formula  system  method  remark  NQCC C_Q for ²H [MHz]  η_Q
amorphous InGaZnO₄ with a low mass density of 5.24 g cm⁻³  H atom (of a hydroxyl; nearest O at 0.969 and 2.64 Å; its O has Zn at 2.03 Å (which has 4 O), Zn at 2.05 Å (4 O), In at 2.15 Å (5 O)) at an O vacancy holding two H (charge +2; as one H on metal and a hydroxyl; the missing O was bonded to 2 Ga and 1 Zn; nearest metals Ga at 1.8 Å, Zn at 2.0 Å, Ga at 2.7 Å, Zn at 3.1 Å and Zn at 3.6 Å)  LAK on r²SCAN geometries  such values missed their lab check, which had only other elements; a learned potential made the glass  0.292  0.04